Calculated properties

compound, symmetry, case, functional, remark, result
In5N2P3, Cm, -1% biaxial strain in the (11-20) plane, BLYP, -, D(E) averaged from about 0.2 eV below to about 0.2 eV above E_F 0.086 states/eV per atom
monoclinic Pt3Ge, C2/m, pressurized to 3 GPa, LDA, doubtful, D(E) averaged from about 0.2 eV below to about 0.2 eV above E_F 0.228 states/eV per atom
tetragonal Ti2Nb2VN5, I4mm, +2% biaxial strain parallel to (100), BLYP, -, D(E) averaged from about 0.2 eV below to about 0.2 eV above E_F 0.582 states/eV per atom; mean in-plane stress σ_∥ (positive = tensile) 8.190 GPa
Pt6GaPb, P4/mmm, -, r²SCAN, -, D(E) averaged from about 0.2 eV below to about 0.2 eV above E_F 0.480 states/eV per atom